r2SCAN gives rocksalt yttrium monoantimonide(001) (space group Fm-3m) (9.2 Å slab) a work function of 3.84 eV.
r²SCAN+rVV10 predicts that CuCo7 (space group R-3m) (remark: doubtful: it includes the strain energy of another functional's geometry) has a formation energy of 0.01 eV per atom.
B3LYP predicts that Ga2CuAgTe2Se2 (space group C2) has a volume of 27.9 Å³ per atom.
r2SCAN gives IrCo3Ni (space group Cm) a volume of 11.8 Å³ per atom.
PBEsol gives Zr_{Ta} in Mo5Ta4 (space group I4/mmm) (1/12 substitution) a density of states within about 0.4 eV of the Fermi level of 0.686 states/eV per atom.
HSE06 predicts that LaScPt2Zn (space group I-4m2) has a calculated band gap of 0.00 eV.
PBEsol predicts that K6H4ClF (space group C2/m) has a mean electronic relative permittivity of 2.608 and a long-wavelength refractive index (mean over directions) of 1.615.
r2SCAN gives perovskite strontium hafnium sulfide (space group Pnma) a calculated band gap of 1.81 eV.
HSEsol predicts that In3Pd2 (space group P-3m1) has a density of states within about 0.4 eV of the Fermi level of 0.226 states/eV per atom.
r2SCAN predicts that PdLa4SeO2 (space group P2/m) has a density of states within about 0.4 eV of the Fermi level of 0.519 states/eV per atom.
PBEsol gives Mg_{In}^{0} in AlIn2Mg9 (space group P4/mmm) (48 atoms per supercell, pure elements as reference) a formation energy of 0.48 eV.
LDA predicts that TiPt2Al4 (space group R-3m) has a net magnetic moment of 0.07 μB per atom.